Crystal & Symmetry & System & Method & Average lattice thermal conductivity at 300 K from the Boltzmann transport equation with r2SCAN [W m⁻¹ K⁻¹] \\
\hline
Hg2NBr & P63/mmc & - & Boltzmann equation in r²SCAN+rVV10 & 2.11 \\
hafnium triselenide & P2$_{1}$/m & temperature: 300 & Boltzmann equation in r²SCAN+D4 & 4.44 \\